When TiTaCo4Pt2 (Pmm2, orthorhombic) is calculated with PBEsol, the K0 is 248 GPa.
When PbH3F (Pnma, orthorhombic) is calculated with HSE06+D3, the V/N is 16 Å3/atom.
We ran PBEsol on Al5N2As2Sb (Cm) and found that its heat of formation is -0.5 eV atom⁻¹.
When SrScNi2Ga2 (P-3m1) is calculated with PBEsol, the heat of formation is -0.5 eV atom⁻¹.
When CrRh6Au (P4/mmm) is calculated with SevenNet-l3i5 (machine-learned potential), the heat of formation is 0.0 eV atom⁻¹.
When Al6Te2Se3S (P3m1) (+2% biaxial strain in the (0001) plane, other dimensions held) is calculated with HSE06+D3, the me* is 0.45 m_0.
When La4Ag3Au (P4/mmm, tetragonal) (at 4 GPa) is calculated with r2SCAN, the volume change is -5.840 %.
When Mn5Pd (P-62m, hexagonal) is calculated with PBEsol, the K0 is 292 GPa.
When PtTiMoS6 (P3m1, trigonal) (on the lattice of PtSnMoS6) is calculated with r2SCAN+rVV10, the average nearest-neighbor distance is 2.431 angstrom and the average nearest-neighbor distance at the 6-coordinate Ti site is 2.444 angstrom.
We ran WC on Fe3InSn2 (P6/mmm) (remark: not the ground state) and found that its V/N is 17 Å3/atom.
When MgHg3S2Se2 (R3m, rhombohedral) (+1% biaxial strain in the (0001) plane) is calculated with MACE-MPA-0 (machine-learned potential), the elastic strain energy is 1.409 meV atom⁻¹ and the ⟨σ∥⟩ (tension positive) is 0.800 GPa.
We ran PBEsol on CrFeSi2 (Fm-3m, cubic) and found that its max. atomic spin moment ms is 0.823 μ_B.
When ScPd2Ga4 (R-3m, rhombohedral) (+2% uniaxial strain along [11-20]) is calculated with PBEsol, the V/N is 16 Å3/atom.
We ran EAM (force field) on CoPd2Cu4 (R3m, rhombohedral) and found that its isotropic shear modulus μ (Hill approximation) is 38.93 GPa, its polycrystalline Young's modulus (Hill) is 107.2 GPa, its single-crystal elastic constant C11 is 211.0 GPa, its single-crystal elastic constant C12 is 115.5 GPa, its single-crystal elastic constant C13 is 101.1 GPa and its single-crystal elastic constant C33 is 245.1 GPa.
We ran r2SCAN on Cs2RbFeF6 (I4/m) (spins alternating (001) planes) and found that its net magnetization is 0.0 μB/atom.
We ran PBEsol+D3(BJ) on TeAsI (P21/m, monoclinic) and found that its me* is 0.22 m_0.